## HfIr8 (I4/mmm)
MACE-MPA-0 (machine-learned potential) results
lowest zone-centre optic mode frequency (negative when imaginary): 91.52 1/cm

## IrCoZn6 (Pmm2, no. 25)
DFT-PBEsol results
lowest zone-centre optic mode frequency (negative when imaginary): 75.33 1/cm

## SrEu4Ag5 (P4/mmm, no. 123)
DFT-PBEsol results
lowest zone-centre optic mode frequency (negative when imaginary): 28.37 1/cm

## Ti3GaC (Pm-3m, no. 221)
SevenNet-l3i5 (machine-learned potential) results
lowest zone-centre optic mode frequency (negative when imaginary): 132.8 1/cm

## Zr3B4 (Immm, no. 71)
PET-OMat-S (machine-learned potential) results
lowest zone-centre optic mode frequency (negative when imaginary): 182.4 1/cm

## SnCd4S2Te3 (I4mm, no. 107)
PET-OMAD-S (machine-learned potential) results
lowest zone-centre optic mode frequency (negative when imaginary): -88.15 1/cm

## Hf2WSi2Ge (Cmmm, no. 65)
DFT-HSE06 results
lowest zone-centre optic mode frequency (negative when imaginary): 28.77 1/cm

## MgY2SiN4 (I-42m, no. 121)
SevenNet-0 (machine-learned potential) results
lowest zone-centre optic mode frequency (negative when imaginary): 160.4 1/cm

## Ca2BiInS5 (Cmc21, no. 36)
PET-OMat-S (machine-learned potential) results
lowest zone-centre optic mode frequency (negative when imaginary): 34.40 1/cm

## BaAl2HfO6 (R-3, no. 148)
DFT-PBEsol results
lowest zone-centre optic mode frequency (negative when imaginary): 71.47 1/cm
one-third of the trace of the high-frequency dielectric tensor: 3.305
long-wavelength index of refraction (isotropic average): 1.818
optical birefringence (extraordinary minus ordinary): -0.071

## ScMnPd2 (P4/mmm, no. 123)
MACE-MPA-0 (machine-learned potential) results
lowest zone-centre optic mode frequency (negative when imaginary): 107.2 1/cm

## SrPdSn4 (Cmcm, no. 63)
PET-OMAD-S (machine-learned potential) results
lowest zone-centre optic mode frequency (negative when imaginary): 36.88 1/cm